First-principles data

At the r2SCAN+rVV10 level, Cs<sub>2</sub>SiSe<sub>3</sub> [C2/m] shows a weighted surface energy of the Wulff shape of 0.23 J/m2, a Wulff area fraction of the main facet family of 36 %, a flatness of the Wulff polyhedron of 1.14, an elongation of the equilibrium crystal shape of 1.21, a degree of sphericity of the equilibrium crystal habit of 0.90 and a formation energy of a 5 nm nanoparticle of -1.119 eV atom⁻¹. At the r²SCAN level, WLa<sub>6</sub>O<sub>12</sub> [R-3] shows a weighted surface energy of the Wulff shape of 0.72 J/m2, a Wulff area fraction of the main facet family of 69 %, a flatness of the Wulff polyhedron of 1.01, an elongation of the equilibrium crystal shape of 1, a degree of sphericity of the equilibrium crystal habit of 0.86 and a formation energy of a 5 nm nanoparticle of -3.403 eV atom⁻¹. According to r²SCAN, Cu<sub>4</sub>LiSb [F-43m] (face: (1 0 0)) has a weighted surface energy of the Wulff shape of 1.18 J/m2, a flatness of the Wulff polyhedron of 1, an elongation of the equilibrium crystal shape of 1, a degree of sphericity of the equilibrium crystal habit of 0.98, a formation energy of a 5 nm nanoparticle of 0.011 eV atom⁻¹ and an area fraction of {100} facets in the Wulff shape of 23 %. At the r²SCAN level, DySbTe [P4/nmm] (face: (0 0 1)) shows a weighted surface energy of the Wulff shape of 0.48 J/m2, a Wulff area fraction of the main facet family of 51 %, a flatness of the Wulff polyhedron of 1.51, an elongation of the equilibrium crystal shape of 1, a degree of sphericity of the equilibrium crystal habit of 0.88 and a formation energy of a 5 nm nanoparticle of -1.174 eV atom⁻¹. At the r²SCAN level, Bi<sub>12</sub>BO<sub>20</sub> [I23] shows a weighted surface energy of the Wulff shape of 0.46 J/m2, a flatness of the Wulff polyhedron of 1, an elongation of the equilibrium crystal shape of 1, a degree of sphericity of the equilibrium crystal habit of 0.96 and a formation energy of a 5 nm nanoparticle of -1.280 eV atom⁻¹. According to r²SCAN, AlTiB<sub>4</sub> [P6/mmm] has a weighted surface energy of the Wulff shape of 2.14 J/m2, a Wulff area fraction of the main facet family of 34 %, a flatness of the Wulff polyhedron of 1.83, an elongation of the equilibrium crystal shape of 1, a degree of sphericity of the equilibrium crystal habit of 0.90 and a formation energy of a 5 nm nanoparticle of -0.367 eV atom⁻¹. At the r²SCAN level, Li2Mg2Hf3B10 [P3m1] shows a weighted surface energy of the Wulff shape of 0.82 J/m2, a Wulff area fraction of the main facet family of 78 %, a flatness of the Wulff polyhedron of 7.19, an elongation of the equilibrium crystal shape of 1, a degree of sphericity of the equilibrium crystal habit of 0.53 and a formation energy of a 5 nm nanoparticle of -0.504 eV atom⁻¹. According to r2SCAN+rVV10, KZr6C4Te4 [P2/m] has a weighted surface energy of the Wulff shape of 0.61 J/m2, a Wulff area fraction of the main facet family of 57 %, a flatness of the Wulff polyhedron of 2.17, a degree of sphericity of the equilibrium crystal habit of 0.75 and a formation energy of a 5 nm nanoparticle of -0.867 eV atom⁻¹.